La2Ti2Ge2O11 (#8) by r²SCAN => net magnetization 0.00 μ_B/atom
TlCr5S8 (C2/m) by r²SCAN => net magnetization 0.00 μ_B/atom